Calculated properties

| Compound | Symmetry | Case | Method | Calculated bandgap [eV] |
|---|---|---|---|---|
| rhombohedral CdZn3Se2Te2 (11-20) | #160 | 8.4 Å film | HISS | 2.82 |